Calculated properties

DFT-HSE06 run on In5Ga2P5As2 (R3m), +0.75% biaxial strain in the (0001) plane (remark: without LO-TO splitting) finished: top optical phonon = 369 cm-1
DFT-HSE06 run on Cs2K2Mg4SbAs3 (I4mm), +1.5% biaxial strain in the (001) plane finished: lowest optical phonon at the zone centre (negative if imaginary) = 49.75 cm⁻¹
DFT-r2SCAN run on Au5Ge (C2/m) finished: energy of formation = 0.10 eV/atom
DFT-PBEsol run on Au2Pd (I4/mmm) finished: volume = 16.3 Å³/atom
DFT-PBEsol run on Y3CoZn2 (P4/mmm) finished: density of states within about 0.2 eV of the Fermi level = 0.794 states/eV per atom, spin polarisation near the Fermi level = -11.26 %, shear modulus (Hill average) = 34.58 GPa, Young's modulus (Hill average) = 89.73 GPa, elastic constant C11 = 115.8 GPa, elastic constant C12 = 51.35 GPa
DFT-HSE06 run on YScCu2Ga2 (P-3m1), at 3 GPa finished: lowest optical phonon at the zone centre (negative if imaginary) = 91.89 cm⁻¹
DFT-PBEsol run on magnesium indate (P21/m) finished: volume = 13.4 Å³/atom
DFT-r2SCAN run on PbGe5Si2 (P3m1) finished: energy of formation = 0.14 eV/atom
r2SCAN+D4 run on Al6PAs5 (C222), ε_biax = -0.75% in the (001) plane finished: calculated band gap = 1.66 eV
PET-MAD-S 1.6 (machine-learned potential) run on ZrRhPdAl (F-43m) finished: shear modulus (Hill average) = 15.60 GPa, Young's modulus (Hill average) = 45.38 GPa, elastic constant C11 = 169.3 GPa, elastic constant C12 = 162.3 GPa, elastic constant C44 = 37.06 GPa, Poisson's ratio (Hill average) = 0.454
DFT-PBEsol run on PbLaO2F (P21/m) (remark: without LO-TO splitting) finished: top optical phonon = 476 cm-1
optB86b-vdW run on TiNi2 (Fd-3m) finished: density of states within about 0.2 eV of the Fermi level = 1.417 states/eV per atom
EV93 run on Sr2H3F (Pn-3m) finished: hole mass (harmonic mean over directions) = 0.554 m_e
DFT-PBEsol run on CuAl4GaO8 (R3m) finished: shear modulus (Hill average) = 80.08 GPa, Young's modulus (Hill average) = 211.9 GPa, highest zone-centre vibration of the computed cell = 769.3 cm⁻¹, energy of mixing from CuGa5O8 and CuAl5O8 in the F-43m structure = 14.93 meV/atom, Poisson's ratio (Hill average) = 0.323, longitudinal speed of sound in a polycrystal = 8.138 km/s
PET-MAD-S 1.6+D3(BJ) (machine-learned potential) run on TeAsCl (P63mc) (remark: without LO-TO splitting) finished: top optical phonon = 272 cm-1
Stillinger-Weber (force field) run on zinc telluride (F-43m), uniaxial [110] strain of -2.4% finished: energy relative to the unstrained cell = 2.826 meV/atom, uniaxial stress, positive in tension = -1.364 GPa
DFT-HSE06 run on AcScTeO6 (P312) finished: calculated band gap = 4.88 eV
DFT (LDA) run on Na2TaBiO6 (R3) finished: mean electronic relative permittivity = 5.695, long-wavelength refractive index (mean over directions) = 2.386, birefringence (extraordinary less ordinary index) = 0.038
DFT-PBEsol run on BaAu2Bi2 (P21/m) finished: density of states within about 0.2 eV of the Fermi level = 0.326 states/eV per atom
HSEsol run on Co4AgRuAl4 (P2/m) finished: density of states within about 0.4 eV of the Fermi level = 0.267 states/eV per atom, spin polarisation near the Fermi level = 17.44 %, largest spin moment on one atom = 1.911 μB
DFT-r2SCAN run on Ta2CuAs4 (P-4m2), on the lattice of Zr2CuAs4 finished: calculated band gap = 0.00 eV
DFT-PBEsol run on CuSnAs (P63mc) finished: energy of formation = 0.06 eV/atom
DFT-r2SCAN run on pyrite-type palladium diselenide finished: lowest optical phonon at the zone centre (negative if imaginary) = 68.98 cm⁻¹
DFT-r2SCAN run on SrLuAgSe3 (Cmcm) finished: calculated smallest direct gap = 2.005 eV